Calculated properties

compound & space group & case & theory & remark & result \\
\hline
211 MAX phase Ta$_2$AlC & - & Mo$_{Ta}$, 1 out of 16 & PBEsol+DMFT & - & largest long-lived d-shell local moment in the paramagnetic state 0.087 Bohr magnetons; max. instantaneous d moment 1.752 Bohr magnetons \\
GdNi4As2 & P42/mnm & (100) surface, 7.2 Å film & PBEsol+DMFT & - & largest long-lived d-shell local moment in the paramagnetic state 0.283 Bohr magnetons; max. instantaneous d moment 1.023 Bohr magnetons; m*/m$_{band}$ 1.570 \\
Zr$_2$Fe$_3$Si & P6$_3$/mmc, No. 194 & Hf$_{Zr}$, dopant: Hf, 25% & PBEsol+DMFT & - & largest long-lived d-shell local moment in the paramagnetic state 0.889 Bohr magnetons; max. instantaneous d moment 1.940 Bohr magnetons \\
Cr$_2$GaC MAX phase & - & Sb$_{Ga}$, 1 out of 8 & PBEsol+DMFT & - & largest long-lived d-shell local moment in the paramagnetic state 0.467 Bohr magnetons; max. instantaneous d moment 1.981 Bohr magnetons \\
ordered Fe$_5$Co$_6$Al$_{0.5}$In$_{0.5}$ & C2/m, No. 12 & - & PBEsol+DMFT & - & largest long-lived d-shell local moment in the paramagnetic state 2.501 Bohr magnetons; max. instantaneous d moment 2.732 Bohr magnetons \\
Ta$_4$WC$_2$N$_3$ & P3m1, No. 156 & substitutional vanadium on the Ta site (site 2 of 4), 1 out of 16 & PBEsol+DMFT & - & largest long-lived d-shell local moment in the paramagnetic state 0.237 Bohr magnetons; max. instantaneous d moment 1.720 Bohr magnetons \\
TaNb$_2$VN$_4$ & P3m1, No. 156 & (11$\bar{2}$0) facet, 4.3 Å slab & PBEsol+DMFT & - & largest long-lived d-shell local moment in the paramagnetic state 0.412 Bohr magnetons; max. instantaneous d moment 1.811 Bohr magnetons; m*/m$_{band}$ 1.224 \\
Mn$_2$Ag$_2$AsS$_6$ & C2/m, No. 12 & (110) facet, 5.1 Å slab & PBEsol+DMFT & not the ground state & largest long-lived d-shell local moment in the paramagnetic state 3.766 Bohr magnetons; max. instantaneous d moment 3.911 Bohr magnetons \\
Ni$_3$AgCoCuSn$_2$ & Pm, No. 6 & - & PBEsol+DMFT & - & largest long-lived d-shell local moment in the paramagnetic state 0.536 Bohr magnetons; max. instantaneous d moment 1.473 Bohr magnetons; m*/m$_{band}$ 1.621 \\
MgCo$_2$P$_2$ & I4/mmm, No. 139 & Ca$_{Mg}$, 1 out of 5 & PBEsol+DMFT & - & largest long-lived d-shell local moment in the paramagnetic state 0.195 Bohr magnetons; max. instantaneous d moment 1.345 Bohr magnetons \\
V$_2$IrTe$_6$ & C2/m, No. 12 & (010) facet, 4.0 Å slab & PBEsol+DMFT & - & largest long-lived d-shell local moment in the paramagnetic state 1.034 Bohr magnetons; max. instantaneous d moment 2.136 Bohr magnetons; m*/m$_{band}$ 2.069 \\
Mn3GaC & R-3m & Si substituting for Ga, 1 in 7 & PBEsol+DMFT & - & largest long-lived d-shell local moment in the paramagnetic state 2.341 Bohr magnetons; max. instantaneous d moment 2.885 Bohr magnetons \\